Computed values

| Compound | Space group | Case | Method | Remark | Result |
|---|---|---|---|---|---|
| C13H10N4O5 | C2, no. 5 | (010) plane strained biaxially by +1.5% | r²SCAN+D3(BJ) | - | E_strained − E_unstrained 0.410 meV per atom; mean in-plane stress σ_∥ (positive = tensile) 0.454 GPa |
| dimercury sulfate | P2/c, no. 13 | (001) plane strained biaxially by -1.2% | rev-vdW-DF2 | - | E_strained − E_unstrained 0.995 meV per atom; mean in-plane stress σ_∥ (positive = tensile) -0.648 GPa |
| Hg3Zn3Se4Te2 | Cm | -1.6% biaxial strain in the (100) plane | SG4 | - | E_strained − E_unstrained 3.093 meV per atom; mean in-plane stress σ_∥ (positive = tensile) -1.091 GPa |
| Pb5HgSe6 | C2/m, no. 12 | (001) plane strained biaxially by -1.5% | PBEsol | - | E_strained − E_unstrained 2.515 meV per atom; mean in-plane stress σ_∥ (positive = tensile) -0.971 GPa |
| indium monobromide | Cmcm, no. 63 | (010) plane strained biaxially by -4.5% | AM05 | - | E_strained − E_unstrained 15.86 meV per atom; mean in-plane stress σ_∥ (positive = tensile) -1.815 GPa |
| Lu6O3N2 | C2/m, no. 12 | (100) plane strained biaxially by +1.5% | r2SCAN | doubtful | E_strained − E_unstrained 6.127 meV per atom |
| Zr2Sn3Se10 | C2/m | +0.8% uniaxial strain along [010] | r²SCAN+D3(BJ) | - | E_strained − E_unstrained 0.524 meV per atom; uniaxial stress (tension positive) 0.827 GPa |
| ErIrSi3 | I4mm, no. 107 | +0.8% uniaxial deformation along [001] | SevenNet-l3i5 (machine-learned potential) | - | E_strained − E_unstrained 0.298 meV per atom; uniaxial stress (tension positive) 0.699 GPa |
| AgIn2F7 | R-3m, no. 166 | -0.75% uniaxial deformation along [0001] | r2SCAN | - | E_strained − E_unstrained 0.369 meV per atom; uniaxial stress (tension positive) -0.825 GPa |
| Au5AgSb | P4/mmm, no. 123 | (100) plane strained biaxially by -1.5% | PET-OMat-S (machine-learned potential) | - | E_strained − E_unstrained 2.442 meV per atom; mean in-plane stress σ_∥ (positive = tensile) -1.274 GPa |
| ScNi2Si3 | I4/mmm, no. 139 | +2% uniaxial deformation along [100] | PET-MAD-S 1.6 (machine-learned potential) | - | E_strained − E_unstrained 3.102 meV per atom; uniaxial stress (tension positive) 3.550 GPa |
| beta-As2Te3 | R-3m | +0.75% biaxial strain in the (0001) plane | vdW-DF-C09 | - | E_strained − E_unstrained 0.874 meV per atom; mean in-plane stress σ_∥ (positive = tensile) 0.714 GPa |
| GST-124 | R-3m, no. 166 | (0001) plane strained biaxially by +3% | PBEsol | doubtful | E_strained − E_unstrained 8.067 meV per atom |
| Hf4SnS7Se3 | P3m1, no. 156 | +1.6% uniaxial deformation along [11-20] | PET-OMat-S+D3(BJ) (machine-learned potential) | - | E_strained − E_unstrained 2.145 meV per atom; uniaxial stress (tension positive) 1.882 GPa |
| Zn7Cu | Fmmm, no. 69 | (010) plane strained biaxially by -4.5% | r2SCAN | - | E_strained − E_unstrained 29.05 meV per atom; mean in-plane stress σ_∥ (positive = tensile) -8.982 GPa |
| BaSrLaTaO6 | Cm, no. 8 | +1.5% uniaxial deformation along [001] | MACE-MPA-0 (machine-learned potential) | - | E_strained − E_unstrained 1.707 meV per atom; uniaxial stress (tension positive) 2.279 GPa |
| MgCdZn2O4 | R3m, no. 160 | (11-20) plane strained biaxially by +1% | MACE-MPA-0 (machine-learned potential) | - | E_strained − E_unstrained 1.513 meV per atom; mean in-plane stress σ_∥ (positive = tensile) 1.802 GPa |
| LaZnAl | P63mc, no. 186 | shear strain of +3.38% between the [11-20] and [1-100] directions | PET-OMat-S (machine-learned potential) | - | E_strained − E_unstrained 3.022 meV per atom; tangential stress 1.191 GPa |
| fergusonite yttrium orthoniobate | C2/c, no. 15 | shear strain of +2.25% between the [100] and [010] directions | PET-MAD-S 1.6 (machine-learned potential) | - | E_strained − E_unstrained 1.125 meV per atom; tangential stress 1.271 GPa |
| Hf3SiC | Cmcm, no. 63 | (001) plane strained biaxially by -0.8% | PET-OMAD-S (machine-learned potential) | - | E_strained − E_unstrained 1.834 meV per atom; mean in-plane stress σ_∥ (positive = tensile) -2.282 GPa |
| BaCuTiH6 | F-43m, no. 216 | +1% uniaxial deformation along [111] | PET-OMat-S (machine-learned potential) | - | E_strained − E_unstrained 0.334 meV per atom; uniaxial stress (tension positive) 0.818 GPa |
| Ca2Al2Te5 | P-3m1, no. 164 | (0001) plane strained biaxially by -1.6% | PET-OMAD-S+D3(BJ) (machine-learned potential) | - | E_strained − E_unstrained 3.094 meV per atom; mean in-plane stress σ_∥ (positive = tensile) -1.014 GPa |
| RhSbS | Pmn21 | +1.5% uniaxial strain along [100], other dimensions held | MACE-MPA-0 (machine-learned potential) | - | E_strained − E_unstrained 2.348 meV per atom; uniaxial stress (tension positive) 2.554 GPa |
| cubic double perovskite strontium aluminum niobate | - | (111) plane strained biaxially by +1.5% | r²SCAN+rVV10 | - | E_strained − E_unstrained 6.512 meV per atom; mean in-plane stress σ_∥ (positive = tensile) 5.813 GPa |
| Ru2As3P | Pm, no. 6 | +2.4% biaxial strain in (001), no Poisson relaxation | r2SCAN | - | E_strained − E_unstrained 22.90 meV per atom; mean in-plane stress σ_∥ (positive = tensile) 9.038 GPa |
| ZnCdTe2 | P-4m2 | +1.5% uniaxial strain along [110] | bond-order (force field) | - | E_strained − E_unstrained 0.877 meV per atom; uniaxial stress (tension positive) 0.621 GPa |
| Pd7Al3 | C2/m, no. 12 | (010) plane strained biaxially by -0.8% | SevenNet-l3i5 (machine-learned potential) | - | E_strained − E_unstrained 0.929 meV per atom; mean in-plane stress σ_∥ (positive = tensile) -1.274 GPa |
| Co9AgCu2 | P-1 | -0.5% biaxial strain in the (001) plane | EAM (force field) | - | E_strained − E_unstrained 0.320 meV per atom; mean in-plane stress σ_∥ (positive = tensile) -0.848 GPa |
| NbAlMo6 | P4/mmm, no. 123 | +4.5% biaxial strain in (001), no Poisson relaxation | PET-OMat-S (machine-learned potential) | - | E_strained − E_unstrained 85.06 meV per atom; mean in-plane stress σ_∥ (positive = tensile) 17.42 GPa |
| AlB2-type chromium diboride | P6/mmm, no. 191 | +0.5% uniaxial deformation along [0001] | SevenNet-l3i5 (machine-learned potential) | - | E_strained − E_unstrained 0.189 meV per atom; uniaxial stress (tension positive) 1.568 GPa |
| TiNi2Ga | P4/mmm, no. 123 | +1.6% biaxial strain in (001), no Poisson relaxation | PET-OMat-S (machine-learned potential) | - | E_strained − E_unstrained 6.356 meV per atom; mean in-plane stress σ_∥ (positive = tensile) 4.716 GPa |
| LaAlF6 | Fm-3m | +2% uniaxial strain along [110] | AM05 | - | E_strained − E_unstrained 1.032 meV per atom; uniaxial stress (tension positive) 0.956 GPa |